Calculated properties

Compound & Space group & System & Theory & Remark & Result \\
\hline
ordered Zn₀.₄Cd₀.₆Se₀.₁S₀.₁Te₀.₈ & P1 & (001)-plane biaxial strain: -0.5% & sX-LDA & - & calculated smallest direct gap 1.322 eV \\
Pt8Sn & I4/mmm & -1.6% biaxial strain in the (110) plane & DFT-r2SCAN & - & strain normal to the (110) plane 2.315 % \\
CsKRhF₆ & P3m1 & - & PET-OMat-S (machine-learned potential) & doubtful: it relaxed to a cell whose proportions differ from the given one's by over 8% & volume 19.0 Å³/atom \\
MgTi₂Ga & I-4m2 & - & MACE-MPA-0 (machine-learned potential) & - & volume 17.5 Å³/atom \\